Calculated properties

| Crystal | Space group | System | Method | Average volume per atom [Å^3/atom] |
|---|---|---|---|---|
| AgAu5Se3 | C2/c | - | r²SCAN+rVV10 | 21.2 |
| In5As3N2 | P2_1 | non-spin-polarized | r²SCAN+rVV10 | 22.5 |
| CuFe(CO3)2 | P-1 | - | r²SCAN+U+rVV10 | 9.4 |
| CsLiMnS2 | I-4m2 | - | HSE06 | 24.5 |